DFT results

According to SG4, SbSeCl (#8) (remark: doubtful: it includes the strain energy of another functional's geometry) has an energy relative to the P21/m order of -0.485 meV/atom.
According to LAK, TeAsI (#5) (remark: doubtful: it includes the strain energy of another functional's geometry) has an energy relative to the P21/m order of 85.77 meV/atom.
At the PBEsol level, SbAsTe3 (#6) (Pm ordered phase, 67% dissimilar pairs) shows an energy relative to the P21/m order of 3.361 meV/atom.
According to BEEF-vdW, SnPTe3 (#6) (Pm ordered phase, 50% dissimilar pairs) (remark: doubtful: it includes the strain energy of another functional's geometry) has an energy relative to the P21/m order of 2.638 meV/atom.
According to rev-vdW-DF2, Mo2SSe3 (Pmn21) has an energy relative to the P21/m order of 0.143 meV/atom.
According to r²SCAN, Sc3AlN4 (#65) has an energy relative to the P21/m order of 18.60 meV/atom.